r²SCAN molecular dynamics run on CH3/Si(111) at full coverage, one CH3 per surface Si atom, one impact of a neutral 25 eV Ar atom, θ = 0°, impact point 0.1 Å from the uppermost Si atom, impact parameters 0.96 Å and 0.99 Å to two H atoms at +2.3 Å and +2.3 Å relative to the top, Ts = 0 K (remark: one trajectory, not a mean) finished: Ar projectile depth at deepest penetration (from the topmost host atom, positive downward) = -2.61 Å, closest-approach distance r_min of the projectile to any carbon atom = 1.70 Å, closest-approach distance r_min of the projectile to any hydrogen atom = 1.84 Å, closest-approach distance r_min of the projectile to any silicon atom = 3.14 Å, max. recoil KE of any Si slab atom = 12.86 eV, max. recoil KE of any C slab atom = 3.93 eV